First-principles data

rev-vdW-DF2 predicts that the band of the C-C stretch of CH bonded to two C (mixed with the bend of CH bonded to two C; skeletal bend at Si bonded to C and three O; the 3rd highest in wavenumber of 4 such; one mode per cell) at the reacting site after the step O-H* + SiPh(OMe)3 → O-SiPh(OMe)2* + MeOH on a-SiO2 with 4.1 surface OH sites per nm² (1.5 nm² cell) (remark: one small patch, and a learned potential made the glass; the product may have lower forms) has a bond length averaged over the stretching bonds of 1.406 Å.